Ca$_{4}$Al$_{6}$O$_{13}$ (calcium aluminum oxide) in I$\bar{4}$3m, #217 by r2SCAN => density 2.59 g/cm³, energy above competing phases 38 meV/atom, cohesive energy 6.19 eV/atom; vs expt.: density 2.5 g/cm³ (sodalite type, single crystal, directly measured density)
CeThRh$_{2}$Sb$_{2}$ (cerium thorium rhodium antimonide) in P$\bar{4}$m2, #115 by r2SCAN => density 9.28 g/cm³, energy above competing phases 17 meV/atom, cohesive energy 5.43 eV/atom
ZnWO4 in P2/c by r2SCAN => density 7.91 g/cm³, energy above competing phases -54 meV/atom, cohesive energy 5.61 eV/atom; vs expt.: density 7.87 g/cm³
beta′-MoO$_{3}$ in P2$_{1}$/c, #14 by r2SCAN+rVV10 => density 4.68 g/cm³, energy above competing phases -43 meV/atom, cohesive energy 5.73 eV/atom; vs expt.: MoO3 (orthorhombic, Pnma): cohesive energy 2136 kJ/mol (atomization energy at 0 K); MoO3 (rhombic, Pnma): density 4.7 g/cm³
RbNi$_{2}$CoO$_{6}$ (rubidium nickel cobalt oxide) in P$\bar{3}$1m, #162 by r2SCAN+U => density 4.40 g/cm³, energy above competing phases -39 meV/atom
WRu$_{2}$B$_{5}$ (tungsten ruthenium boride) in P$\bar{6}$m2, #187 by r2SCAN => density 9.67 g/cm³, cohesive energy 6.72 eV/atom, states at Fermi level 0.422 per eV per atom
K$_{4}$HfTiO$_{6}$ (potassium hafnium titanium oxide) in Cm, #8 by r2SCAN => density 3.95 g/cm³, energy above competing phases 8 meV/atom, cohesive energy 5.30 eV/atom
intermetallic NaLi$_{5}$Sn$_{2}$ in R3m, #160 by r2SCAN => density 3.15 g/cm³, energy above competing phases 47 meV/atom, cohesive energy 2.29 eV/atom, states at Fermi level 0.37 per eV per atom